Sr4Y2(Se2)(P2Se6)Se4 [P-1] by r²SCAN -> total magnetic moment per atom 0.0 μB/atom
NiFeN [P4/mmm] by r²SCAN (remark: the magnetic order is undecided) -> total magnetic moment per atom 1.0 μB/atom
Ti2RuO7 [P21/c] by r²SCAN+rVV10 -> total magnetic moment per atom 0.0 μB/atom
NiGe4 [R-3m] by r²SCAN -> total magnetic moment per atom 0.0 μB/atom